First-principles data

formula  symmetry  system  method  remark  result
PbSn  Pmma  (001) face, film 13.4 angstroms in thickness  WC  -  workfunction 4.08 eV
half-Heusler NiMnSb  F-43m  (110) surface, 10.3 Å film  PBEsol  -  density of electronic states g(E) within roughly 0.2 eV on either side of the Fermi level 0.344 states/eV per atom; degree of spin polarisation around EF 69.46 %; largest atomic spin magnetic moment 3.764 μ_B
AlInS3  R3c  -  PBEsol  -  average volume per atom 19.3 A^3/atom
LuAl3O6  R3  point defect Ge(Al) (site 1 of 3), on 1 of 12 sublattice sites  PBEsol  -  cell spin magnetic moment 1 μ_B; largest atomic spin magnetic moment 0.326 μ_B
MgTa2O6  P42/mnm  (100) surface, 9.5 Å film  PBEsol  -  E_vac − E_CBM 4.73 eV
TiNbC2  R-3m  (10-10) face, film 5.4 angstroms in thickness  r2SCAN  -  workfunction 4.03 eV
FeNiS4  P2/m  -  LDA  -  compression modulus 159 GPa
Ru4Ge3Si  R3  Co substituting for Ru (next to 6 Ge, 6 Ru and 1 Si), 1 in 16  AM05  -  cell spin magnetic moment 1.085 μ_B; largest atomic spin magnetic moment 0.786 μ_B
La3ScCo4Te4  P-43m  -  PBE  doubtful: the cell and its end members may not have kept one structure  ScCoTe–LaCoTe mixing energy (F-43m endmembers as reference) 40.00 meV/atom
Ni2GeSi  -  (100) film, approx. thickness 9 Å, V instead of the outermost Ge  PBE  -  calculated VBM–CBM gap 0.00 eV
Ta2MoCN2  Amm2  (010) surface, 4.5 Å film  SevenNet-l3i5 (machine-learned potential)  -  surface formation energy 2.60 J/m2
Ti2SiGe3  C2  -  PBE  -  average volume per atom 15.8 A^3/atom
Hf4CN3  Pm-3m  -  LDA  -  mass per unit volume 14.06 g/cm3; mean nearest-neighbor separation 2.246 Å; a-axis length 4.493 Å; average distance between N and its 6 nearest neighbours 2.246 Å; average distance between C and its 6 nearest neighbours 2.246 Å
Pd4Co2Si3  Amm2  (010) face, film 10.3 angstroms in thickness  PBE  -  workfunction 4.63 eV
MgCdZn2Te4  Cm  (010) face, film 4.4 angstroms in thickness  PBEsol  -  E_vac − E_CBM 3.13 eV
WMoS2Te2  Cm  sheet, 1-layer-thick film  vdW-DF-C09  -  E_f -0.43 eV/atom
BiGaCS  R3m  sheet, 1 layer  PBE+D3(BJ)  -  mean nearest-neighbor separation 2.140 Å; vertical height h between the lowest and highest atoms 4.072 Å; a-axis length 3.591 Å
Fe3Sn  Fm-3m  (110) face, film 4.2 angstroms in thickness  LDA  -  density of electronic states g(E) within roughly 0.2 eV on either side of the Fermi level 0.927 states/eV per atom; degree of spin polarisation around EF -27.77 %; largest atomic spin magnetic moment 2.429 μ_B
Zn2PBr  P3m1  sheet, 1-layer-thick film  r²SCAN+D3(BJ)  -  mean nearest-neighbor separation 2.354 Å; vertical height h between the lowest and highest atoms 3.670 Å; a-axis length 3.960 Å
Ti4C3N  R-3m  -  PBEsol  -  E_f -1.21 eV/atom
GaAlN2  P3m1  (11-20) surface, 4.7 Å film  PBE+D4  -  E_vac − E_CBM 3.79 eV
TaRuNiAl  P4mm  (110) face, film 8.6 angstroms in thickness  SevenNet-0 (machine-learned potential)  -  surface formation energy 1.59 J/m2
BaCu2Ga  R-3m  (11-20) face, film 4.3 angstroms in thickness  PBE  -  mean nearest-neighbor separation 2.684 Å; film thickness t from the outermost nuclear positions 2.460 Å; smallest interatomic separation 2.479 Å
MnAu4  I4/m  (110) face, film 4.5 angstroms in thickness  LDA  -  net magnetization 0.85 μB per atom